Computed values

crystal & symmetry & system & functional & remark & result \\
\hline
clean Ge(001)-(2×1) & - & reaction SbH3(g) → SbH2* + H* (dissociative adsorption) at the two atoms of one dimer (bare Ge and bare Ge), 2.56 nm² cell & transition-state theory on RPBE//r2SCAN+rVV10 & r2SCAN+rVV10 missed its lab check on barriers; a barrierless path may exist & log10(rate/s⁻¹) per free site from the gas at 1 Torr, 300 °C -1.8; log10(rate/s⁻¹) per free site from the gas at 1 Torr, 400 °C -1.1; log10(rate/s⁻¹) per free site from the gas at 1 Torr, 500 °C -0.7 \\
IGZO (InGaZnO$_{4}$) & #10 & O-Al pair (O$_\text{i}$–Al$_\text{Zn}$), with its cations ordered, net spin 1 μB at charge 0 and 0 μB at charge -1 & HISS & one charge is never the lowest (negative U); this method missed its lab check & acceptor ionization energy (0/−) 2.27 eV; (0/−) defect level below the bottom of the conduction band 1.78 eV \\
iridium monosilicide (IrSi) & #62 & vacancy-assisted Cr migration, on Ir's site, paired with a vacancy of Ir, axes b < a < c, rich limits set by the pure elements or spontaneous vacancies, ignoring other compounds & PBEsol on r2SCAN geometries & the same calculation in r2SCAN missed its lab check; diffusion in real samples may be far faster & Q with thermal equilibrium vacancies (Ir-rich limit) 4.82 eV; Q with thermal equilibrium vacancies (Si-rich limit) 3.37 eV \\
near-interface V_Ge in a SiO$_{2}$/Si$_{0.5}$Ge$_{0.5}$(001) stack (Si$_{0.5}$Ge$_{0.5}$ strained to the Si lattice) & - & 6.4 Å into the Si0.5Ge0.5 from interface 1, at a site bonded to 2 Ge + 2 Si & HISS & one site in one model; a nearby site is lower; a lower state of another sort isn't counted; the defect moves or rebonds away from this site; the same calculation in HSE06 missed its lab check & U_eff (q = -3) 0.33 eV \\
reaction CuI* + Al* → AlI* + Cu* on Al/Cu-terminated θ-CuAl2(101) & - & - & rev-vdW-DF2 & this method missed its lab check & ΔE‡ from the separately adsorbed reactants 0.32 eV \\
wurtzite GaN & P63mc & Fe on Ga's site next to In on Ga's site, charge +1, spin 2, about Cs symmetry, nucleus: N with 1 Fe at 1.94 Å and 3 Ga at 1.98 to 1.99 Å, 1.94 Å from the atom with the most spin & r2SCAN on HSE06 geometries & in a test radical the isotropic part was over 25% off the all-electron value & isotropic hyperfine parameter A$_{iso}$ of ¹⁴N 6.25 MHz; nitrogen-14 anisotropic hyperfine parameter (A∥ − a)/2 -1.11 MHz \\
IrF$_{6}$* dissociation to IrF$_{5}$* + F* on O/Ir(211) with 7.3 O atoms/nm² & - & 1.09 nm² cell & rev-vdW-DF2 & the layer rearranges into a higher form than its reference, and a lower one may exist & Ir-F separation at the saddle point for the dissociating bond 2.71 angstrom; imaginary frequency of the transition state (magnitude, rigid slab) 70 1/cm; net Bader charge on the adsorbate in the activated complex -1.19 e; ΔZPE‡ (forward) -0.01 eV \\
SiGe (F-43m) with Be on 3.12% of the Si sites (7.3×10²⁰ cm⁻³) & - & ordered alloy, periodic array of neutral dopants, at the undoped r2SCAN lattice, no spin-orbit coupling & HSE06 on r2SCAN geometries & this method missed its lab check & theoretical doping-induced band gap change between the host-like band edges -0.136 eV \\
reaction Mo((CH3)3CN)2(N(CH3)2)2* + H* → Mo((CH3)3CN)2(N(CH3)2)* + HN(CH3)2* on Si-terminated hexagonal MoSi2(10-11) & - & - & optB88-vdW//rev-vdW-DF2 & this method puts whole depositions too far uphill & ΔE$_{rxn}$ (species adsorbed separately) -1.35 eV \\
amorphous In-Ga-Zn oxide (In:Ga:Zn = 1:3:2) & - & Zn atom (bonded to 5 O; 3.36 Å from the defect) at an O vacancy with one H 3.8 Å away (charge -1; as H on metal; the missing O was bonded to 3 Ga; the metals nearest to the vacant site are Ga at 1.4 Å, In at 2.1 Å, Zn at 2.4 Å, Ga at 3.3 Å and Ga at 3.4 Å) & LAK on r2SCAN geometries & such values missed their lab check; a learned potential made the glass; metals trap two of the electrons, and in HSE06 such forms are almost never as stable as charge +1 & ⁶⁷Zn quadrupolar coupling constant C_Q -11.3 MHz \\
HZO (HfZrO$_{4}$) & #7 & W-C pair (W$_\text{Hf}$–C$_\text{O}$), polar orthorhombic phase, Hf and Zr in alternate (001) planes, charge +1, spin 1/2, on the O site with 2 Hf and 1 Zr at a mean 2.11 Å, about C1 symmetry, nucleus: Zr with 6 O at 2.03 to 2.26 Å and 1 C at 2.36 Å, 2.36 Å from the atom with the most spin & HSE06 & hardly checked against measurements for such a metal; this charge is never the stable one; the isotropic part is numerically unsure by about 3 MHz; the isotropic part lacks core polarization & zirconium-91 principal hyperfine coupling (smallest in magnitude) 2.39 MHz; ⁹¹Zr principal hyperfine coupling constant of intermediate magnitude 3.79 MHz; largest-magnitude principal value of the ⁹¹Zr hyperfine tensor 4.17 MHz \\
Be/Ge co-substituted wurtzite GaN with cation-site fractions of 12.5% Be and 12.5% Ge & - & stress-free, one quasi-random Ga36Be6Ge6N48 cell, single domain & r2SCAN+rVV10 & - & clamped-ion contribution to the piezoelectric constant e33 -0.82 C/m2; ionic contribution to the piezoelectric coefficient e33 1.45 C/m2; clamped-ion elastic stiffness C33 478 GPa \\